Simulation summary

At the r²SCAN with HSE06 band edges level, Mn on Ga's site in Ga7AlAs8 [F-43m] (site 4a at 0 0 0) (remark: further charges may be stable) shows a number of unpaired electrons (q = 0) of 4 and a number of unpaired electrons (q = -1) of 5.
At the PBE0 level, the Sc-La pair (Sc(Hf)–La(Hf)) in HfZrO4 [#7] (alloy in an ordered configuration) (remark: the host may rearrange around La_Hf–Sc_Hf(+1); the host may rearrange around La_Hf–Sc_Hf(0)) shows a charge-state transition level (+1/0) referenced to the VBM of 0.90 eV.
At the HSE06 hybrid DFT level, migration of the H interstitial in tetragonal SrTiO3 (1+ charge state) (remark: this method missed its lab check) shows a migration energy Em for 3D transport of 0.35 eV.
According to r2SCAN meta-GGA, MnP-type RuP has a net magnetic moment μ of 0.00 μ_B/atom.
According to HSE06 hybrid DFT, the Li-Mn pair (Li(i)–Mn(Ga)) in wurtzite GaN [#186] has a net spin moment at charge +2 of 3 μ_B, a net spin moment at charge +1 of 4 μ_B and a net spin moment at charge 0 of 5 μ_B.
According to r²SCAN with HSE06 band edges, Sb on Sn's site in K2Sn(NH2)6 [R-3] has a number of unpaired electrons (q = +1) of 0.00, a number of unpaired electrons (q = 0) of 1 and a number of unpaired electrons (q = -1) of 0.00.
At the HSE06 hybrid DFT level, a Ta interstitial in M-type HoTaO4 (remark: further charges may be stable; 4f levels left out) shows an acceptor ionization energy (0/-1) of 4.70 eV and a charge-state transition level (0/-1) under the CBM of 1.02 eV.
According to HSE06 hybrid DFT, migration of the Cu interstitial in rhombohedral LiTaO3 (1+ charge state) has a migration barrier within the (0 0 1) plane of 0.76 eV.